DFT results

Within r2SCAN with HSE06 band edges, a Zr$_{2}$Si/Ge(111) Schottky contact is found to have an n-SBH of 0.54 eV and a p-SBH of 0.11 eV.
monolayer WSi2N4 on Ag(111) was studied in r2SCAN+rVV10 with HSE06 band edges (remark: this method failed a lab check: a barrier's change between two contacts, against spectra), where its n-SBH equals 0.591 eV and its p-SBH equals 2.103 eV.
Within r2SCAN with HSE06 band edges, a Hf/AlAs(110) Schottky contact (remark: this method failed a lab check: a barrier's change between two contacts on one III–V crystal; this method failed a lab check: a barrier's change between two nitrides or other such compounds on Si or Ge) is found to have an n-SBH of 0.56 eV and a p-SBH of 1.44 eV.
Within r2SCAN+rVV10 with HSE06 band edges, I41md NbAs(101) on Fm-3m SnF3(110) (remark: this method failed a lab check: a barrier's change between two metals on one substrate) is found to have an n-SBH of 1.10 eV and a p-SBH of 2.87 eV.
Within r2SCAN with hybrid band edges, an a-ZrO$_{2}$ gate dielectric on SiGe$_{3}$ (remark: a learned potential made the glass; this method failed its lab check) is found to have a conduction band discontinuity (barrier for electrons) of 1.693 eV and a valence band discontinuity (barrier for holes) of 2.937 eV.
Within r2SCAN+rVV10 with HSE06 band edges, CaTi$_{2}$O$_{4}$(001) deposited on Au$_{2}$O$_{3}$(100) (remark: this method failed a lab check: a barrier's change between two metals on one substrate) is found to have an n-SBH of 1.14 eV and a p-SBH of 1.36 eV.
AuGa on Ge(001) was studied in r2SCAN with HSE06 band edges (remark: this method failed its lab check), where its n-SBH equals 0.66 eV and its p-SBH equals -0.01 eV.
Within r2SCAN with HSE06 band edges, a WB/Si(111) Schottky contact (remark: this method failed its lab check) is found to have an n-SBH of 0.70 eV and a p-SBH of 0.42 eV.
Within r2SCAN with HSE06 band edges, an Y$_{3}$Si$_{5}$/Si(100) Schottky contact, with O segregated at the interface (remark: this method failed its lab check) is found to have an n-SBH of 0.50 eV and a p-SBH of 0.62 eV.
an a-Zr$_{0.6}$Hf$_{0.4}$O$_{1.22}$N$_{0.52}$ gate dielectric on GaN was studied in r2SCAN with hybrid band edges (remark: a learned potential made the glass; this method failed a lab check: barrier for electrons), where its conduction band discontinuity (barrier for electrons) equals 0.737 eV.
the BaO-terminated BaTiO$_{3}$(001)/TiAl(101) interface was studied in r2SCAN+rVV10 with HSE06 band edges (remark: the interface didn't stay intact), where its n-SBH equals 0.14 eV.
a WSi$_{2}$/Si(100) Schottky contact, with Be segregated at the interface was studied in r2SCAN with HSE06 band edges (remark: this method failed its lab check), where its n-SBH equals 0.58 eV and its p-SBH equals 0.54 eV.
Within r2SCAN+rVV10 with HSE06 band edges, Nb$_{3}$S$_{4}$(10-10) deposited on PtP$_{2}$(110) (remark: this method failed a lab check: a barrier's change between two metals on one substrate) is found to have an n-SBH of 0.94 eV and a p-SBH of 0.82 eV.
P4/mcc TaTe4(100) on P63mc CdS(11-20) was studied in r2SCAN+rVV10 with HSE06 band edges (remark: this method failed a lab check: a barrier's change between two metals on one substrate), where its n-SBH equals 0.59 eV and its p-SBH equals 1.60 eV.
Cmcm TiSi2(010) on Cm InGa3N4(010) [wurtzite (11-20)] was studied in r2SCAN+rVV10 with HSE06 band edges (remark: this method failed a lab check: a barrier's change between two metals on one substrate), where its n-SBH equals 0.08 eV and its p-SBH equals 2.11 eV.
an Yb$_{3}$Ge$_{5}$/4H-SiC(000-1) Schottky contact was studied in r2SCAN with HSE06 band edges (remark: this method failed its lab check), where its n-SBH equals 2.59 eV and its p-SBH equals 0.54 eV.
the BaWO$_{4}$(101)/Ag(111) interface was studied in r2SCAN+rVV10 with HSE06 band edges, where its n-SBH equals 2.91 eV.
Fe(110) deposited on SiC(110) [F-43m] was studied in r2SCAN+rVV10 with HSE06 band edges (remark: this method failed a lab check: a barrier's change between two metals on one substrate), where its n-SBH equals 0.49 eV and its p-SBH equals 1.73 eV.
Within r2SCAN with hybrid band edges, an a-B$_{0.8}$Ca$_{0.2}$O$_{1.4}$ gate dielectric on 4H-SiC (remark: a learned potential made the glass; this method failed a lab check: barrier for electrons) is found to have a conduction band discontinuity (barrier for electrons) of 2.828 eV.
Within r2SCAN+rVV10 with HSE06 band edges, the CaMoO$_{4}$(112)/Ag(111) interface is found to have an n-SBH of 0.78 eV.
a Zr$_{5}$Ge$_{3}$/Ge(110) Schottky contact was studied in r2SCAN with HSE06 band edges, where its n-SBH equals 0.55 eV and its p-SBH equals 0.10 eV.
LiTl(100) deposited on CdGeAs$_{2}$(110) was studied in r2SCAN+rVV10 with HSE06 band edges (remark: this method failed a lab check: a barrier's change between two metals on one substrate), where its n-SBH equals -0.06 eV and its p-SBH equals 0.51 eV.
(100)-oriented NiSi contact on (111)-oriented silicon, with antimony substituted for silicon at the interface (impurity sheet density 1.3×10¹⁴ cm⁻²) was studied in r2SCAN (remark: an idealized interface; this method failed its lab check), where its Schottky barrier height for electrons equals 0.28 eV and its φ$_{B}$,p equals 0.49 eV.
Within r2SCAN with HSE06 band edges, a VPt$_{3}$/O-terminated diamond(110) Schottky contact (remark: this method failed its lab check) is found to have an n-SBH of 3.39 eV and a p-SBH of 1.90 eV.
an Y$_{5}$Si$_{3}$/InGaP$_{2}$(001) Schottky contact was studied in r2SCAN with HSE06 band edges (remark: this method failed its lab check), where its n-SBH equals 0.73 eV and its p-SBH equals 1.00 eV.
a PdCu/3C-SiC(110) Schottky contact was studied in r2SCAN with HSE06 band edges (remark: this method failed its lab check), where its n-SBH equals 0.56 eV and its p-SBH equals 1.66 eV.
the rutile-structured TiO$_{2}$(101)/Ta(110) interface was studied in r2SCAN+rVV10 with HSE06 band edges, where its n-SBH equals 0.42 eV.
Within r2SCAN with HSE06 band edges, a CaSi/H-terminated diamond(100) Schottky contact (remark: this method failed its lab check) is found to have an n-SBH of 2.64 eV and a p-SBH of 2.65 eV.
Within r2SCAN with HSE06 band edges, Ru on AlP(110) (remark: this method failed a lab check: a barrier's change between two contacts on one III–V crystal; this method failed a lab check: a barrier's change between two nitrides or other such compounds on Si or Ge) is found to have an n-SBH of 0.60 eV and a p-SBH of 1.66 eV.
Within r2SCAN+rVV10 with HSE06 band edges, hexagonal La(0001) deposited on La$_{4}$Ti$_{3}$O$_{12}$(0001) (remark: this method failed a lab check: a barrier's change between two metals on one substrate) is found to have an n-SBH of 0.34 eV and a p-SBH of 4.15 eV.
Within r2SCAN with HSE06 band edges, a Lu/ZnTe(110) Schottky contact (remark: this method failed a lab check: a barrier's change between two contacts on one III–V crystal; this method failed a lab check: a barrier's change between two nitrides or other such compounds on Si or Ge) is found to have an n-SBH of 0.47 eV and a p-SBH of 1.49 eV.
Within r2SCAN with hybrid band edges, an a-Zr$_{0.6}$La$_{0.4}$O$_{1.8}$ gate dielectric on GaN (remark: a learned potential made the glass; this method failed a lab check: barrier for electrons) is found to have a conduction band discontinuity (barrier for electrons) of 1.514 eV.